First-principles data

F-covered Cu(111) at a coverage of 18.2 F atoms/nm², starting from the clean surface, reaction 1/2 F2(g) → F(surface), 0.66 nm² supercell / RPBE//r2SCAN+rVV10 (remark: r2SCAN+rVV10 missed its lab check; a rebuilt layer, which a real surface needn't reach) / cumulative average reaction energy up to this coverage, starting from zero -2.23 eV / mean ΔE_rxn from 13.7 nm⁻² up to this coverage -2.08 eV
initially bare Al(110), after adsorbing 8.9 S per nm², reaction H2S(g) → S(surface) + H2(g), 0.90 nm² cell / rev-vdW-DF2//r2SCAN+rVV10 (remark: r2SCAN+rVV10 missed its lab check; a rebuilt layer, which a real surface needn't reach) / cumulative average reaction energy up to this coverage, starting from zero -1.82 eV